When the reaction OH* + OctPO3H2 → C8H18O3P* + H2O (with further changes of bonds; OctPO3H2 = octylphosphonic acid) on a-HfO2 with an OH site density of 6.7 sites/nm² (2.39 nm² cell, gas at 10 Pa) is calculated with transition-state theory on HSE06-D3(BJ)//r²SCAN+rVV10 (remark: r2SCAN+rVV10 missed its lab check on sticking probabilities; a lower path may exist; no saddle was found; one patch of a glass that a learned potential made; other bonds change too; with estimated vibrations), the log₁₀ of the net reaction rate per surface site (s⁻¹) at 150 °C, side reactions ignored is 4.3, the log₁₀ of the net reaction rate per surface site (s⁻¹) at 250 °C, side reactions ignored is 4.2, the log₁₀ of the net reaction rate per surface site (s⁻¹) at 350 °C, side reactions ignored is 4.2 and the log₁₀ of the net reaction rate per surface site (s⁻¹) at 450 °C, side reactions ignored is 4.1.
We ran transition-state theory on ωB97M-V//r²SCAN+rVV10 on the reaction O-H* + HfCl4 → O-HfCl3* + HCl at a full inhibitor layer of (dimethylamino)trimethylsilane (bound by SiMe3(NMe2) + H* → SiC3H9* + C2H7N; 3.3 per nm²), less one molecule per cell, on Si0.5Ge0.5(100), with OH on each dimer's Si and H on its Ge, on alternate sides of the row (1.22 nm² cell, gas at 10 Pa) (remark: not checked against measurements; one random arrangement of the alloy; with estimated vibrations) and found that its log₁₀ of the net reaction rate per surface site (s⁻¹) at 150 °C, side reactions ignored is 1.6, its log₁₀ of the net reaction rate per surface site (s⁻¹) at 250 °C, side reactions ignored is 2.8 and its log₁₀ of the net reaction rate per surface site (s⁻¹) at 350 °C, side reactions ignored is 2.3.
When the reaction GaCl3 → GaCl2* + Cl* at a full inhibitor layer of aniline (bound by aniline → C6H6N* + ½ H2; 4.5 per nm²), less one molecule per cell, on bare TiN(100) (1.78 nm² cell, gas at 10 Pa) is calculated with transition-state theory on optB88-vdW//r²SCAN+rVV10 (remark: not checked against measurements; from a constrained structure, not a true saddle; no saddle was found; with estimated vibrations), the log₁₀ of the net reaction rate per surface site (s⁻¹) at 150 °C, side reactions ignored is 4.3, the log₁₀ of the net reaction rate per surface site (s⁻¹) at 250 °C, side reactions ignored is 4.2 and the log₁₀ of the net reaction rate per surface site (s⁻¹) at 350 °C, side reactions ignored is 4.2.
When the reaction MoF6 → MoF4* + F* + F* at a full inhibitor layer of 3-hexyne (bound by hexyne → C6H9* + ½ H2; 3.3 per nm²) on bare Mo(110) slab (1.54 nm² cell, gas at 10 Pa) is calculated with transition-state theory on r²SCAN+rVV10 (remark: not checked against measurements; from a constrained structure, not a true saddle; other bonds change too; the adsorbed precursor is ionized, so this holds only at about one per cell; the inhibitors move aside, over an unknown barrier; the product can fall back, so it assumes a further step that takes 1 s; the top is only an upper limit; the top may be a constrained point on the way into the layer; with estimated vibrations), the log₁₀ of the net reaction rate per surface site (s⁻¹) at 250 °C, side reactions ignored is 3.0, the log₁₀ of the net reaction rate per surface site (s⁻¹) at 400 °C, side reactions ignored is 1.1 and the log₁₀ of the net reaction rate per surface site (s⁻¹) at 550 °C, side reactions ignored is -1.3.
When the reaction imidazole → N2C3H3* + H* (by N-H scission) on bare Ru(0001) slab (1.01 nm² cell, gas at 10 Pa) is calculated with transition-state theory on r²SCAN+rVV10 (remark: this method missed its lab check on sticking probabilities; assumes that the H is carried off; with estimated vibrations), the log₁₀ of the net reaction rate per surface site (s⁻¹) at 150 °C, side reactions ignored is 4.5, the log₁₀ of the net reaction rate per surface site (s⁻¹) at 250 °C, side reactions ignored is 4.4, the log₁₀ of the net reaction rate per surface site (s⁻¹) at 350 °C, side reactions ignored is 4.4 and the log₁₀ of the net reaction rate per surface site (s⁻¹) at 450 °C, side reactions ignored is 4.4.
We ran transition-state theory on r²SCAN+rVV10 on the reaction Hf(NMe2)4 → C8H23HfN4* + H* (by C-H scission; Hf(NMe2)4 = tetrakis(dimethylamido)hafnium) at a full inhibitor layer of dichlorodimethylsilane (bound by SiMe2Cl2 → SiC2H6* + 2 Cl*; 2.0 per nm²) on bare W(110) slab (1.48 nm² cell, gas at 10 Pa) (remark: not checked against measurements; assumes that the H is carried off; the inhibitors move aside, over an unknown barrier; with estimated vibrations) and found that its log₁₀ of the net reaction rate per surface site (s⁻¹) at 150 °C, side reactions ignored is -1.5, its log₁₀ of the net reaction rate per surface site (s⁻¹) at 250 °C, side reactions ignored is -2.5 and its log₁₀ of the net reaction rate per surface site (s⁻¹) at 350 °C, side reactions ignored is -3.2.
We ran transition-state theory on r²SCAN+rVV10 on the reaction Al(iBu)3 → C12H26Al* + H* (by C-H scission; Al(iBu)3 = triisobutylaluminium) at a full inhibitor layer of aniline (bound by aniline → C6H6N* + ½ H2; 5.4 per nm²) on bare Cu(111) slab (1.48 nm² cell, gas at 10 Pa) (remark: not checked against measurements; a surface atom is drawn up, over an unknown barrier; an unconfirmed saddle; assumes that the H is carried off; other bonds change too; with estimated vibrations) and found that its log₁₀ of the net reaction rate per surface site (s⁻¹) at 150 °C, side reactions ignored is -19.3, its log₁₀ of the net reaction rate per surface site (s⁻¹) at 250 °C, side reactions ignored is -16.1 and its log₁₀ of the net reaction rate per surface site (s⁻¹) at 350 °C, side reactions ignored is -13.8.
We ran transition-state theory on optB88-vdW//r²SCAN+rVV10 on the reaction Si-H* + MoCl5 → Si-MoCl4* + HCl on β-Si3N4(0001) with 6.0 Si-H and 6.0 NH per nm² (1.50 nm² cell, gas at 10 Pa) (remark: r2SCAN+rVV10 missed its lab check on sticking probabilities; an approximate top, which may be no true saddle; includes a rearrangement of the surface; the adsorbed molecule has a nearly broken bond) and found that its log₁₀ of the net reaction rate per surface site (s⁻¹) at 150 °C, side reactions ignored is -6.6, its log₁₀ of the net reaction rate per surface site (s⁻¹) at 250 °C, side reactions ignored is -5.5, its log₁₀ of the net reaction rate per surface site (s⁻¹) at 350 °C, side reactions ignored is -4.7 and its log₁₀ of the net reaction rate per surface site (s⁻¹) at 450 °C, side reactions ignored is -4.0.
When the reaction Mo(CO)6 → Mo(CO)5* + CO on NH2-terminated α-cristobalite SiO2(101) (4.9 NH2/nm²) (1.63 nm² cell, gas at 10 Pa) is calculated with transition-state theory on HSE06-D3(BJ)//r²SCAN+rVV10 (remark: r2SCAN+rVV10 missed its lab check on sticking probabilities; the slab has a lower form; the surface is metastable, as it has a lower form), the log₁₀ of the net reaction rate per surface site (s⁻¹) at 150 °C, side reactions ignored is -7.7, the log₁₀ of the net reaction rate per surface site (s⁻¹) at 250 °C, side reactions ignored is -6.2, the log₁₀ of the net reaction rate per surface site (s⁻¹) at 350 °C, side reactions ignored is -5.2 and the log₁₀ of the net reaction rate per surface site (s⁻¹) at 450 °C, side reactions ignored is -4.5.